DFT results

| Formula | Symmetry | Functional | Volume [Å3/atom] |
|---|---|---|---|
| rhombohedral ordered Mg0.5Zn0.5F | R-3m | DFT (r2SCAN) | 16.1 |